First-principles data

Crystal & Space group & Case & Theory & Remark & Result \\
\hline
W2As3 & C2/m & r2SCAN structure, axes b < c < a & LAK & - & product of bulk resistivity and electron mean free path ρ$_{0λ}$ (constant λ, conductivity averaged over directions) 30.8 ×10⁻¹⁶ Ω m² \\
IrTa & #51 & relaxed using the r2SCAN functional, b the shortest axis and a the longest & LAK & - & product of bulk resistivity and electron mean free path for current along a, with constant mean free path 11.8 ×10⁻¹⁶ Ω m²; product of bulk resistivity and electron mean free path for current along b, with constant mean free path 6.42 ×10⁻¹⁶ Ω m²; product of bulk resistivity and electron mean free path for current along c, with constant mean free path 10.5 ×10⁻¹⁶ Ω m²; product of bulk resistivity and electron mean free path ρ$_{0λ}$ (constant λ, conductivity averaged over directions) 8.95 ×10⁻¹⁶ Ω m² \\
Ag$_{2}$O$_{7}$Te$_{2}$ & #74 & DFT-r2SCAN optimised structure, a$_{0}$ < c$_{0}$ < b$_{0}$ & r2SCAN with spin–orbit coupling & its Fermi surface is small, so slight doping could change this greatly; it has a gap, or nearly one, in some functional, so may be no metal & product of bulk resistivity and electron mean free path for current along a, with constant mean free path 337 ×10⁻¹⁶ Ω m²; product of bulk resistivity and electron mean free path for current along b, with constant mean free path 214 ×10⁻¹⁶ Ω m²; product of bulk resistivity and electron mean free path for current along c, with constant mean free path 391 ×10⁻¹⁶ Ω m²; product of bulk resistivity and electron mean free path ρ$_{0λ}$ (constant λ, conductivity averaged over directions) 294 ×10⁻¹⁶ Ω m² \\
Hg$_{7}$Rb$_{2}$ & #164 & r2SCAN-optimized geometry & HSE06 & - & product of bulk resistivity and electron mean free path for current along a, with constant mean free path 26.5 ×10⁻¹⁶ Ω m²; product of bulk resistivity and electron mean free path for current along c, with constant mean free path 26.3 ×10⁻¹⁶ Ω m²; product of bulk resistivity and electron mean free path ρ$_{0λ}$ (constant λ, conductivity averaged over directions) 26.5 ×10⁻¹⁶ Ω m² \\
La4CoCd & F-43m & r2SCAN structure & r2SCAN with spin–orbit coupling & - & product of bulk resistivity and electron mean free path, ρ₀λ, for constant mean free path 46.5 ×10⁻¹⁶ Ω m² \\
CuLuSn & #186 & r2SCAN-optimized geometry & HSE06 & - & product of bulk resistivity and electron mean free path for current along a, with constant mean free path 47.2 ×10⁻¹⁶ Ω m²; product of bulk resistivity and electron mean free path for current along c, with constant mean free path 112 ×10⁻¹⁶ Ω m²; product of bulk resistivity and electron mean free path ρ$_{0λ}$ (constant λ, conductivity averaged over directions) 58.6 ×10⁻¹⁶ Ω m² \\
Bi$_{2}$Rh$_{3}$S$_{2}$ & #12 & DFT structure at the r2SCAN level, a axis longest and c shortest & LAK & - & product of bulk resistivity and electron mean free path ρ$_{0λ}$ (constant λ, conductivity averaged over directions) 35.2 ×10⁻¹⁶ Ω m² \\
CsCl-type MgPd & Pm-3m & r2SCAN structure & r2SCAN with spin–orbit coupling & the lattice has imaginary phonons at 295 K in one or more functionals & product of bulk resistivity and electron mean free path, ρ₀λ, for constant mean free path 8.17 ×10⁻¹⁶ Ω m² \\
indium(II) telluride-II & - & r2SCAN-optimized geometry & r2SCAN with spin–orbit coupling & without dispersion, so weakly bound layers or chains may lie too far apart & product of bulk resistivity and electron mean free path, ρ₀λ, for constant mean free path 12.2 ×10⁻¹⁶ Ω m² \\
Hf$_{5}$In$_{4}$Rh$_{2}$ & #55 & structure optimized with r2SCAN, axes chosen so that b > a > c & r2SCAN & - & product of bulk resistivity and electron mean free path for current along a, with constant mean free path 75.4 ×10⁻¹⁶ Ω m²; product of bulk resistivity and electron mean free path for current along b, with constant mean free path 190 ×10⁻¹⁶ Ω m²; product of bulk resistivity and electron mean free path for current along c, with constant mean free path 15.1 ×10⁻¹⁶ Ω m²; product of bulk resistivity and electron mean free path ρ$_{0λ}$ (constant λ, conductivity averaged over directions) 35.3 ×10⁻¹⁶ Ω m² \\
theta-tantalum(III) nitride & #187 & - & HSE06 & not checked against measurements & product of bulk resistivity and electron mean free path for current along a, with constant mean free path 245 ×10⁻¹⁶ Ω m²; product of bulk resistivity and electron mean free path for current along c, with constant mean free path 523 ×10⁻¹⁶ Ω m²; directionally averaged resistivity–mean free path product, constant-λ approximation 298 ×10⁻¹⁶ Ω m² \\
LaSn & #63 & structure optimized with r2SCAN, axes chosen so that b > a > c & LAK & - & product of bulk resistivity and electron mean free path for current along a, with constant mean free path 89.2 ×10⁻¹⁶ Ω m²; product of bulk resistivity and electron mean free path for current along b, with constant mean free path 39.0 ×10⁻¹⁶ Ω m²; product of bulk resistivity and electron mean free path for current along c, with constant mean free path 11.0 ×10⁻¹⁶ Ω m²; product of bulk resistivity and electron mean free path ρ$_{0λ}$ (constant λ, conductivity averaged over directions) 23.5 ×10⁻¹⁶ Ω m² \\
Ni$_{2}$Si$_{2}$Y & #139 & - & TASK & not checked against measurements & product of bulk resistivity and electron mean free path for current along a, with constant mean free path 11.7 ×10⁻¹⁶ Ω m²; product of bulk resistivity and electron mean free path for current along c, with constant mean free path 8.55 ×10⁻¹⁶ Ω m²; directionally averaged resistivity–mean free path product, constant-λ approximation 10.4 ×10⁻¹⁶ Ω m² \\
Hf2SnC MAX phase & P63/mmc & r2SCAN structure & PBEsol & - & product of bulk resistivity and electron mean free path for current along a, with constant mean free path 12.0 ×10⁻¹⁶ Ω m²; product of bulk resistivity and electron mean free path for current along c, with constant mean free path 21.0 ×10⁻¹⁶ Ω m²; product of bulk resistivity and electron mean free path ρ$_{0λ}$ (constant λ, conductivity averaged over directions) 14.0 ×10⁻¹⁶ Ω m² \\
Cd$_{3}$In & #221 & r2SCAN-optimized geometry & PBEsol & the lattice has imaginary phonons at 295 K in one or more functionals & product of bulk resistivity and electron mean free path, ρ₀λ, for constant mean free path 8.62 ×10⁻¹⁶ Ω m² \\
Bi$_{2}$CuZr$_{6}$ & #189 & r2SCAN-optimized geometry & HSE06 & - & product of bulk resistivity and electron mean free path for current along a, with constant mean free path 49.5 ×10⁻¹⁶ Ω m²; product of bulk resistivity and electron mean free path for current along c, with constant mean free path 8.67 ×10⁻¹⁶ Ω m²; product of bulk resistivity and electron mean free path ρ$_{0λ}$ (constant λ, conductivity averaged over directions) 19.3 ×10⁻¹⁶ Ω m² \\